| formula | symmetry | system | functional | remark | isotropic ²⁷Al hyperfine coupling a [MHz] | axial ²⁷Al hyperfine coupling b (A∥ = a + 2b) [MHz] |
|---|---|---|---|---|---|---|
| wurtzite AlN | P63mc | C on Al's site, charge -2, spin 1/2, about Cs symmetry, nucleus: Al with 4 N at 1.89 to 1.98 Å and 1 C at 2.13 Å, 2.13 Å from the atom with the most spin, mean of 2 alike | PBEsol on HSE06 geometries | this charge is never the stable one; the isotropic part lacks core polarization | -6.83 | 2.19 |
| alpha-Al2O3 | No. 167 | point defect O_i, charge -1, spin 1/2, about C2 symmetry, nucleus: Al with 7 O at 1.85 to 2.14 Å, 1.85 Å from the atom with the most spin, mean of 2 alike | PBEsol on HSE06 geometries | this charge is never the stable one; the isotropic part lacks core polarization | -23.2 | 0.82 |